Computed values

Task: estimate the r2SCAN+rVV10 result for one lead atom on an unsupported 1T-SnS₂ monolayer with two sulfur vacancies, one on each side, at the closest possible distance (at its energetically most favourable site).
Answer: Hirshfeld magnetic moment of Pb 0.00 μB and N↑ − N↓ 0.0 μB